First-principles data

formula  space group  case  method  result
Zr₄C₂PSe  P-6m2, hexagonal  -  HSE06 hybrid DFT  calculated VBM–CBM gap 0.00 eV
PtBi₂  P-3m1, trigonal  neutral O in an interstitial position, 27-atom cell  HSE06 hybrid DFT  average DOS within approximately ±0.4 eV of the Fermi level 0.427 states/eV per atom
La₂PdAgGe₂  P-6m2, hexagonal  -  SevenNet-l3i5 (machine-learned potential)  arithmetic mean of the Voigt and Reuss shear moduli 27.40 GPa; isotropic Young's modulus in the Voigt–Reuss–Hill (VRH) scheme 73.03 GPa; elastic stiffness c11 135.7 GPa; elastic stiffness c12 79.18 GPa; elastic stiffness c13 49.69 GPa; elastic stiffness c33 74.64 GPa
YRuSn₂  -  thin (001)-oriented layer, about 11 Å thick (on the ordered crystal's own axes), with Pb for the outermost Sn  WC  average DOS within approximately ±0.2 eV of the Fermi level 0.628 states/eV per atom
La₂ZnTiO₆  P2₁/c, monoclinic  -  MACE-MPA-0 (machine-learned potential)  formation energy -3.14 eV/atom
Y₂Au₂Hg₃  C2/m, monoclinic  -  r2SCAN+SOC  calculated VBM–CBM gap 0.00 eV
ScO  P6₃/mmc, hexagonal  N on the O site, 1 in 18  SevenNet-0 (machine-learned potential)  substitutional energy 2.14 eV
CsRbHOCl  Cm, monoclinic  (010) surface, 6.5 Å film  N12  VBM depth below vacuum 4.17 eV
WMo₂Ge₆  Fmmm, orthorhombic  -  r2SCAN+rVV10  average DOS within approximately ±0.2 eV of the Fermi level 0.160 states/eV per atom
Sc₈Co₆GaGe  I4/mmm, tetragonal  -  DFT (PBEsol)  V/N 15.5 A^3/atom
2H-VSe₂  -  two-dimensional structure, 2 layers  r2SCAN+D3(BJ)-ATM  magnetic moment 0.33 Bohr magnetons per atom
ScAuO3  Cmmm  neutral Li interstitial, 30-atom cell, from the pure elements  MACE-MPA-0 (machine-learned potential)  formation energy E_f -2.28 eV